DFT results

According to DFT-r2SCAN, LaPd2Si2 in I4/mmm (remark: not checked against measurements) has a PDOS_Pd-d(E_F)/ΣPDOS(E_F) of 31 %, a Si s-orbital share of the PDOS at E_F of 4 %, a Si-p fraction of the projected DOS at the Fermi energy of 29 % and a PDOS_Si-d(E_F)/ΣPDOS(E_F) of 1 %. At the DFT-r2SCAN level, Ti2AlC MAX phase in P63/mmc (remark: not checked against measurements) shows a Ti s-orbital share of the PDOS at E_F of 2 %, a Ti-p fraction of the projected DOS at the Fermi energy of 2 %, a PDOS_Ti-d(E_F)/ΣPDOS(E_F) of 82 %, an Al s-orbital share of the PDOS at E_F of 2 %, an Al-p fraction of the projected DOS at the Fermi energy of 10 % and a PDOS_Al-d(E_F)/ΣPDOS(E_F) of 1 %. At the DFT-r2SCAN level, LaPd in #63 (remark: not checked against measurements) shows a La s-orbital share of the PDOS at E_F of 11 %, a La-p fraction of the projected DOS at the Fermi energy of 2 %, a PDOS_La-d(E_F)/ΣPDOS(E_F) of 64 %, a relative weight of lanthanum f orbitals in the projected N(E_F) of 6 %, a Pd s-orbital share of the PDOS at E_F of 5 % and a Pd-p fraction of the projected DOS at the Fermi energy of 4 %. At the DFT-r2SCAN level, Au3In in #59 (in the setting with a < b) (remark: not checked against measurements) shows an Au s-orbital share of the PDOS at E_F of 22 %, an Au-p fraction of the projected DOS at the Fermi energy of 10 %, a PDOS_Au-d(E_F)/ΣPDOS(E_F) of 24 %, an In s-orbital share of the PDOS at E_F of 12 % and an In-p fraction of the projected DOS at the Fermi energy of 31 %. At the DFT-r2SCAN level, CrB-type ZrAl in #63 (remark: not checked against measurements) shows a Zr s-orbital share of the PDOS at E_F of 1 %, a Zr-p fraction of the projected DOS at the Fermi energy of 2 %, a PDOS_Zr-d(E_F)/ΣPDOS(E_F) of 80 %, an Al s-orbital share of the PDOS at E_F of 2 %, an Al-p fraction of the projected DOS at the Fermi energy of 14 % and a PDOS_Al-d(E_F)/ΣPDOS(E_F) of 1 %. According to DFT-r2SCAN, LiRuIn2 in #225 (remark: not checked against measurements) has an In-p fraction of the projected DOS at the Fermi energy of 32 % and a PDOS_In-d(E_F)/ΣPDOS(E_F) of 1 %. According to DFT-r2SCAN, Ca2Pd3Ge in #166 (remark: not checked against measurements) has a Ca s-orbital share of the PDOS at E_F of 12 %, a Ca-p fraction of the projected DOS at the Fermi energy of 3 %, a PDOS_Ca-d(E_F)/ΣPDOS(E_F) of 9 %, a Pd s-orbital share of the PDOS at E_F of 19 %, a Pd-p fraction of the projected DOS at the Fermi energy of 8 % and a PDOS_Pd-d(E_F)/ΣPDOS(E_F) of 28 %. At the DFT-r2SCAN level, Cd3In in #221 (remark: not checked against measurements; the lattice has imaginary phonons at 295 K in one or more functionals) shows a Cd s-orbital share of the PDOS at E_F of 29 %, a Cd-p fraction of the projected DOS at the Fermi energy of 25 %, a PDOS_Cd-d(E_F)/ΣPDOS(E_F) of 2 %, an In s-orbital share of the PDOS at E_F of 6 % and an In-p fraction of the projected DOS at the Fermi energy of 38 %.